## TiSn3Te4S4 (space group P2/m)
rVV10 results
bulk modulus: 31 GPa